Simulation summary

1. alpha-gallium(III) oxide (space group R-3c), Ce_Ga: DD-RSH-CAM (remark: less sure for a partly filled d or f shell; the carriers may be the host's own; a charge may not be stable; the host's gap may be too wide; not checked against measurements) trap level Et − Ev (2+/+) 1.26 eV, trap depth Ec − Et (2+/+) 4.63 eV